DFT results

YCo2B2 [Fddd]
functional: PBEsol
density of states within about 0.2 eV of the Fermi energy: 0.461 states/eV per atom
modulus of rigidity (Hill average): 59.50 GPa
modulus of elasticity (Hill average): 161.5 GPa
polycrystalline Poisson's ratio ν (Hill average): 0.357
isotropic aggregate VP: 6.422 km/s
isotropic aggregate VS: 3.029 km/s

Dy2AsO2 [I4/mmm]
functional: mBEEF
density of states within about 0.2 eV of the Fermi energy: 0.567 states/eV per atom
near-EF spin polarization: -73.37 %
maximum spin magnetic moment on a single atom: 4.630 μ_B

YMoGa [P4/nmm]
functional: HSE06
density of states within about 0.2 eV of the Fermi energy: 0.350 states/eV per atom
near-EF spin polarization: 42.24 %
maximum spin magnetic moment on a single atom: 0.252 μ_B

CuZn2Ge [P63/mmc]
functional: LDA
density of states within about 0.2 eV of the Fermi energy: 0.304 states/eV per atom

RhCu2In [P4/mmm], uniaxial ε_[001] = +2.4%, ε⊥ = 0
functional: HSE06
density of states within about 0.2 eV of the Fermi energy: 0.186 states/eV per atom
Fermi velocity averaged over the Fermi surface: 7.945 10⁵ m/s
E(ε) − E(0): 4.631 meV atom⁻¹
uniaxial stress (tension positive): 4.375 GPa

LuRuSn [P4/nmm]
functional: BEEF-vdW
density of states within about 0.2 eV of the Fermi energy: 0.660 states/eV per atom

WC-type ruthenium monoboride, -2% isotropic strain within the (10-10) plane
functional: SCAN
density of states within about 0.2 eV of the Fermi energy: 0.251 states/eV per atom
Fermi velocity averaged over the Fermi surface: 7.278 10⁵ m/s
E(ε) − E(0): 19.67 meV atom⁻¹
average in-plane stress (tensile positive): -16.23 GPa

AlB2-type zirconium diboride [P6/mmm]
functional: LDA
density of states within about 0.2 eV of the Fermi energy: 0.100 states/eV per atom

CrSi2-type tantalum digermanide
functional: PBEsol
density of states within about 0.2 eV of the Fermi energy: 0.384 states/eV per atom

D022 tantalum trialuminide, -1.5% isotropic strain within the (100) plane
functional: r2SCAN
density of states within about 0.2 eV of the Fermi energy: 0.144 states/eV per atom
E(ε) − E(0): 6.793 meV atom⁻¹
average in-plane stress (tensile positive): -4.791 GPa

Ta4MnCo [I422]
functional: SG4
density of states within about 0.2 eV of the Fermi energy: 1.090 states/eV per atom

ZrAgSn [I4mm], on the lattice of ZrAgAl
functional: LDA
density of states within about 0.2 eV of the Fermi energy: 0.510 states/eV per atom
Fermi velocity averaged over the Fermi surface: 4.845 10⁵ m/s

V3W5 [Im-3m]
functional: HISS
density of states within about 0.2 eV of the Fermi energy: 0.573 states/eV per atom

Sr2Rh [Fm-3m]
functional: HSE06
density of states within about 0.2 eV of the Fermi energy: 0.819 states/eV per atom
Fermi velocity averaged over the Fermi surface: 4.016 10⁵ m/s

TiAgB [Cmcm]
functional: PBEsol
density of states within about 0.2 eV of the Fermi energy: 0.403 states/eV per atom

VMn3In2C2 [P3m1]
functional: optPBE-vdW
density of states within about 0.2 eV of the Fermi energy: 0.606 states/eV per atom
near-EF spin polarization: -18.46 %
maximum spin magnetic moment on a single atom: 2.325 μ_B